Crystal  Symmetry  Case  Theory  Remark  Result
BaBeSiSe4  Ama2  temperature: 300, bands: hse06, carriers: holes, doping: 19  strained cells' stresses (r2SCAN)  -  longitudinal modulus C_L as entered in AMSET 61 GPa
BiSbTe4  P3m1  (11-20) surface plane  DFT-r2SCAN  -  specific surface energy 0.38 J/m^2
HfTiNb2  F-43m  -  DFT-r2SCAN  -  ΔE_f 0.07 eV per atom
Mg3ZnTi4O12  R3  temperature: 300  DFT-HSE06  -  lattice thermal conductivity along the c axis at 300 K (BTE, HSE06) 5.79 W/m-K
InGaTe2  P63mc  -  DFT-r2SCAN  -  net spin moment 0.00 Bohr magnetons per atom
Mg2VO3  C2/m  -  r2SCAN+U  -  ΔE_f -2.74 eV per atom
LiNbO3-type FeInO3  R3c  -  r2SCAN+U, at 0 K, by one route  -  spontaneous polarization 91.1 μC/cm2
wurtsalt ZnZrN2  P3m1  (01-11) surface  DFT-r2SCAN  -  specific surface energy 1.41 J/m^2
HfV3O8  Pc  temperature: 300  Boltzmann equation in the hybrid HSE06  without scattering by spins  direction-averaged lattice thermal conductivity κ_lat at 300 K from the HSE06 phonon BTE 3.69 W/m-K; lattice contribution to the thermal conductivity at 300 K, minimized over direction (Boltzmann equation, HSE06 hybrid functional) 3.15 W/m-K; anisotropy factor κ_lat(max)/κ_lat(min) at T = 300 K from the BTE with the HSE06 hybrid functional 1.39
LiAlSiS4  I-4  -  DFT-r2SCAN  -  modulus of rigidity (G) 22 GPa; elastic modulus 56 GPa
nickel(II) metavanadate  P2_1/c  -  DFT-r2SCAN  -  density 4.70 g/cm^3; formation energy with respect to competing phases 28 meV/atom; cohesive energy 5.67 eV per atom
Ag2Pd3O9  Cmmm  -  DFT-r2SCAN  -  B_0 148 GPa
SrPbMgMoO6  I-4  -  DFT-r2SCAN  -  ΔE_f -2.45 eV per atom
Ta5W2Mo2B2  Cmmm  (170) surface  DFT-r2SCAN  -  E_vac − E_F 4.49 eV
Tm11S14  P-1  -  DFT-r2SCAN  -  mean atomic volume 22.2 A^3/atom
Sc4N3  C2/m  -  DFT-r2SCAN  -  modulus of rigidity (G) 113 GPa; elastic modulus 272 GPa